DFT results

Calculations on interstitial S in the subsurface of Si-terminated Mo<sub>3</sub>Si(110) (1.5 × 10¹⁴ S atoms/cm², most stable position down to a depth of 2.15 Å) with r2SCAN+rVV10 on rescaled rev-vdW-DF2 geometries (remark: the same calculation in rev-vdW-DF2 missed its lab check on pure metals; a host atom moved far off its site; metastable, as a structure with a displaced host atom lies lower) yield an E<sub>abs</sub>(S) relative to gas-phase H<sub>2</sub>S minus H<sub>2</sub> (negative = energetically favorable) of 3.00 eV and a ΔE vs. S(ads) of 4.78 eV.
Calculations on interstitial B in the Rh(110) subsurface (most stable subsurface site at depths of 2.15 to 4.3 Å, 1.6 B per nm²) with BEEF-vdW on rescaled rev-vdW-DF2 geometries (remark: the same calculation in rev-vdW-DF2 missed its lab check on pure metals) yield an absorption energy of B relative to BH<sub>3</sub>(g) − 3/2 H<sub>2</sub>(g) (negative = exothermic) of -1.04 eV and a ΔE vs. B(ads) of 0.50 eV.
With r2SCAN+rVV10 on rescaled rev-vdW-DF2 geometries, we obtain for subsurface interstitial C under the TiN(100) surface (1.4 C atoms/nm², most stable site up to 2.15 Å deep) (remark: the same calculation in rev-vdW-DF2 missed its lab check on pure metals; a host atom moved far off its site) an absorption energy E<sub>abs</sub> (C from gaseous CH<sub>4</sub> minus 2 H<sub>2</sub>, negative values exothermic) of 2.83 eV.
With BEEF-vdW on rescaled rev-vdW-DF2 geometries, we obtain for interstitial F in the subsurface of Si-terminated IrSi(011) (b<a<c axes, F at 1.3 atoms per nm², lowest-energy site in the 0–2.15 Å depth range) (remark: the same calculation in rev-vdW-DF2 missed its lab check on pure metals; a host atom moved far off its site) a reaction energy for HF(g) → F(absorbed) + ½ H<sub>2</sub>(g) (negative if exothermic) of 2.60 eV and a ΔE vs. F(ads) of 4.26 eV.
With r2SCAN+rVV10 on rescaled rev-vdW-DF2 geometries, we obtain for interstitial nitrogen just below the Si/Ti-terminated (0001) surface of Ti<sub>5</sub>Si<sub>3</sub> (2.1 × 10¹⁴ N atoms/cm², most stable position down to a depth of 2.15 Å) (remark: the same calculation in rev-vdW-DF2 missed its lab check on pure metals; the slab may have a lower magnetic state) an absorption energy of N relative to NH<sub>3</sub>(g) − 3/2 H<sub>2</sub>(g) (negative = exothermic) of -3.48 eV and a ΔE vs. N(ads) of -1.79 eV.
Calculations on interstitial P in the Ir(100) subsurface (1.7 × 10¹⁴ P atoms/cm², most stable position down to a depth of 2.15 Å) with RPBE on rescaled rev-vdW-DF2 geometries (remark: the same calculation in rev-vdW-DF2 missed its lab check on pure metals; the real surface reconstructs, unlike this one; a host atom moved far off its site) yield an absorption energy of P relative to PH<sub>3</sub>(g) − 3/2 H<sub>2</sub>(g) (negative = exothermic) of 0.23 eV.
Calculations on interstitial B in the Mo(100) subsurface (1.3 × 10¹⁴ B atoms/cm², most stable position down to a depth of 2.15 Å) with RPBE on rescaled rev-vdW-DF2 geometries (remark: the same calculation in rev-vdW-DF2 missed its lab check on pure metals; a host atom moved far off its site; metastable, as a structure with a displaced host atom lies lower) yield an absorption energy of B relative to BH<sub>3</sub>(g) − 3/2 H<sub>2</sub>(g) (negative = exothermic) of -0.48 eV and a ΔE vs. B(ads) of 1.60 eV.
With BEEF-vdW on rescaled rev-vdW-DF2 geometries, we obtain for interstitial P in the Nb(110) subsurface (most stable subsurface site at depths of 2.15 to 4.3 Å, 1.6 P per nm²) (remark: the same calculation in rev-vdW-DF2 missed its lab check on pure metals) an absorption energy of P relative to PH<sub>3</sub>(g) − 3/2 H<sub>2</sub>(g) (negative = exothermic) of -0.11 eV and a ΔE vs. P(ads) of 2.06 eV.
Calculations on Ni-terminated δ-Ni<sub>2</sub>Si(100) with subsurface interstitial Cl (cell axes with b < a < c, 1.9 Cl/nm², most stable site 2.15–4.3 Å below the surface) with RPBE on rescaled rev-vdW-DF2 geometries (remark: the same calculation in rev-vdW-DF2 missed its lab check on pure metals; the clean slab may be magnetic; a whole plane shifted sideways, so it may depend on the slab's size; metastable, as a structure with a displaced host atom lies over 1 eV lower) yield a reaction energy for HCl(g) → Cl(absorbed) + ½ H<sub>2</sub>(g) (negative if exothermic) of 6.54 eV.
With BEEF-vdW on rescaled rev-vdW-DF2 geometries, we obtain for interstitial hydrogen just below the Al/Ru-terminated (110) surface of RuAl (most stable subsurface site at depths of 2.15 to 4.3 Å, 1.3 H per nm²) (remark: the same calculation in rev-vdW-DF2 missed its lab check on pure metals) a ΔE<sub>abs</sub> for ½ H<sub>2</sub>(g) → H(abs) (exothermic negative) of 0.56 eV and a ΔE vs. H(ads) of 1.05 eV.
Calculations on atomic sulfur incorporated interstitially in tetragonal WSi<sub>2</sub> just below its Si-terminated (112) facet (most stable subsurface site at depths of 2.15 to 4.3 Å, 1.2 S per nm²) with RPBE on rescaled rev-vdW-DF2 geometries (remark: the same calculation in rev-vdW-DF2 missed its lab check on pure metals; metastable, as a structure with a displaced host atom lies over 1 eV lower) yield an E<sub>abs</sub>(S) relative to gas-phase H<sub>2</sub>S minus H<sub>2</sub> (negative = energetically favorable) of 5.93 eV and a ΔE vs. S(ads) of 6.85 eV.
Calculations on a subsurface Cl interstitial at the Ru(10-15) stepped surface (most stable subsurface site at depths of 2.15 to 4.3 Å, 1.0 Cl per nm²) with RPBE on rescaled rev-vdW-DF2 geometries (remark: the same calculation in rev-vdW-DF2 missed its lab check on pure metals; metastable, as a structure with a displaced host atom lies over 1 eV lower) yield a reaction energy for HCl(g) → Cl(absorbed) + ½ H<sub>2</sub>(g) (negative if exothermic) of 7.28 eV and a ΔE vs. Cl(ads) of 8.87 eV.
With rev-vdW-DF2, we obtain for interstitial oxygen just below the Si/Ti-terminated (210) surface of TiSi (axes b < c < a, 1.0 O atoms/nm², most stable site up to 2.15 Å deep) (remark: this method missed its lab check on pure metals; a host atom moved far off its site) an E<sub>abs</sub>(O) relative to gas-phase H<sub>2</sub>O minus H<sub>2</sub> (negative = energetically favorable) of -0.35 eV and a ΔE vs. O(ads) of 1.32 eV.
Calculations on subsurface interstitial P under the Pd(111) surface (1.7 P atoms/nm², most stable site up to 2.15 Å deep) with RPBE on rescaled rev-vdW-DF2 geometries (remark: the same calculation in rev-vdW-DF2 missed its lab check on pure metals) yield an absorption energy of P relative to PH<sub>3</sub>(g) − 3/2 H<sub>2</sub>(g) (negative = exothermic) of -1.91 eV and a ΔE vs. P(ads) of -0.38 eV.
Calculations on subsurface interstitial F under the ferromagnetic Co(0001) surface (2.1 F atoms/nm², most stable site 2.15 to 4.3 Å deep) with r2SCAN+rVV10 on rescaled rev-vdW-DF2 geometries (remark: the same calculation in rev-vdW-DF2 missed its lab check on pure metals) yield a reaction energy for HF(g) → F(absorbed) + ½ H<sub>2</sub>(g) (negative if exothermic) of 3.45 eV and a ΔE vs. F(ads) of 4.37 eV.